Computed values

Crystal & Space group & Case & Method & Remark & Total magnetic moment per atom [Bohr magnetons per atom] & lab value \\
\hline
Mn6GaSn & P-6m2 & +0.8% uniaxial strain along [0001] & DFT (PBEsol) & - & 1.07 & - \\
hexagonal AuCo4In3 intermetallic & P-6m2, #187 & at p = 5 GPa & DFT (PBE) & - & 0.85 & - \\
cubic iron nitride (Fe4N) & Pm-3m, #221 & - & PW91 & - & 1.63 & saturation moment per atom = 1.8 μB (approximate, magnetometer) \\
cubic rubidium manganese mercury fluoride (Rb2MnHgF6) & Fm-3m, #225 & - & vdW-DF-cx & - & 0.49 & - \\
NiAs-type CrSb & P63/mmc & - & DFT (PBEsol) & - & 1.39 & - \\
hexagonal barium strontium manganese oxide (BaSrMn2O6) & P-6m2, #187 & -1.2% axial strain in the [1-100] direction & DFT (PBE) & not the ground state & 0.60 & - \\
tetragonal titanium tantalum oxide (TiTaO4) & P-421m, #113 & (001) plane strained biaxially by -2.25%, remaining dimensions unchanged & DFT (PBEsol) & - & 0.12 & - \\
monoclinic chromium tantalum telluride (CrTaTe4) & P2/m, #10 & +2% axial strain in the [010] direction & r2SCAN meta-GGA & - & 0.47 & - \\
rhombohedral nickel molybdenum oxide (Ni6MoO12) & R-3, #148 & - & PBE+U & - & 0.32 & - \\
orthorhombic MnZn3 intermetallic & Cmmm, #65 & - & PW91 & not the ground state & 0.65 & - \\
CoFe & R-3m & - & DFT (PBEsol) & doubtful & 2.06 & CoFe (ordered CsCl type, Pm-3m): saturation moment per atom = 2.5 μB (298 K, atomically ordered, approximate value) \\
rhombohedral RuCo intermetallic & R-3m, #166 & - & vdW-DF2 & not the ground state & 0.56 & - \\
monoclinic F2N2SnV & Pm, #6 & - & LDA+U & - & 0.17 & - \\
cubic MnFeNi6 intermetallic & Fm-3m, #225 & (001) in-plane biaxial strain of -1.5% & DFT (PBEsol) & - & 1.21 & - \\
monoclinic IMnPZn & Cm, #8 & - & BLYP & - & 0.00 & - \\
monoclinic HMn2NaO5 & Cm, #8 & - & DFT (PBE) & not the ground state & 0.67 & - \\
orthorhombic RuCoNi3Al5 intermetallic & Amm2, #38 & ε = +3% along [010], all other strain components zero & DFT-LDA & - & 0.03 & - \\
trigonal MnNiSeTe & P3m1, #156 & - & WC & - & 0.80 & - \\
monoclinic strontium vanadium oxide (Sr2V6O13) & Cm, #8 & - & r2SCAN meta-GGA & - & 0.38 & - \\
rutile CrO2 & P42/mnm, #136 & starting from the rutile prototype & DFT (PBEsol) & - & 0.67 & saturation moment per atom = 0.677 μB \\
tetragonal lanthanum nickel zirconium oxide (La2NiZrO6) & P4/mmm, #123 & - & DFT (PBE) & - & 0.06 & - \\
orthorhombic Au4CoIn2Sn intermetallic & Pmm2, #25 & keeping the Au4AgIn2Sn lattice & DFT (PBEsol) & - & 0.23 & - \\
K2Mn4Zn2O7 & P42/mnm & - & PBE+U & - & 0.00 & - \\
monoclinic CoNiCuAl3 intermetallic & Pm, #6 & - & DFT (PBEsol) & - & 0.06 & - \\